Calculated properties

- Mg3CuGa2Al3 (space group P-62m): r2SCAN+SOC density of states within about 0.2 eV of the Fermi energy 0.285 states/eV per atom
- ZrOsSi (space group P-62m), lattice parameters set to ZrOsGe values: HSE06 density of states within about 0.2 eV of the Fermi energy 0.389 states/eV per atom
- SrScZn2Ga2 (space group P-3m1): LDA+U+SOC density of states within about 0.2 eV of the Fermi energy 0.426 states/eV per atom
- Sc2CoIn (space group P4/mmm): r2SCAN density of states within about 0.2 eV of the Fermi energy 0.427 states/eV per atom, Fermi velocity averaged over the Fermi surface 4.690 10⁵ m/s, electron spin polarization in an energy window around E_F -2.35 %, largest single-site spin moment (m_max) 1.550 μ_B
- CaCu2Sn2 (space group C2/m), -1.5% uniaxial strain parallel to [001]: HSE06 density of states within about 0.2 eV of the Fermi energy 0.288 states/eV per atom
- PtCd3 (space group C2/m): r2SCAN+SOC density of states within about 0.2 eV of the Fermi energy 0.334 states/eV per atom, Fermi velocity averaged over the Fermi surface 8.968 10⁵ m/s
- NbSn2 (space group I4/mcm): r2SCAN+D3(BJ)+SOC density of states within about 0.2 eV of the Fermi energy 0.579 states/eV per atom
- BaLa2Se3 (space group P-3m1): PBEsol density of states within about 0.2 eV of the Fermi energy 0.465 states/eV per atom, VRH shear modulus G 31.64 GPa, E_VRH 81.22 GPa, C11 101.8 GPa, C12 33.53 GPa, C13 50.35 GPa